DFT results

- a-HfO2 with a surface OH coverage of 6.7 per nm², reaction [C7H8N]* + HfCl4 → Cl* + [C7H8N]HfCl3 at a full inhibitor layer of p-toluidine (bound by toluidine + OH* → C7H8N* + H2O; 4.2 per nm²), supercell area of 1.19 nm²: r2SCAN+rVV10 (remark: not checked against measurements; one patch of a glass that a learned potential made) reaction energy (from the separated reactants to the adsorbed products) -0.18 eV, reaction energy (from the separated reactants to the separated products) 0.63 eV